Computed values

At the optB88-vdW//r2SCAN+rVV10 level, the reaction EtI → C2H4* + I* + H* (in which further bonds part too; EtI = iodoethane) on bare Ru(0001) (1.01 nm² cell) (remark: not checked against measurements; other bonds change too) shows a ΔE_rxn (separated reactants → adsorbed products, surface annealed) of -3.15 eV.
At the r2SCAN+rVV10//rev-vdW-DF2 level, the reaction MoCp2* → Mo(Cp)* + (Cp)* on Mo(111) (remark: this method puts whole depositions too far uphill) shows a reaction energy with each species adsorbed separately of -0.63 eV.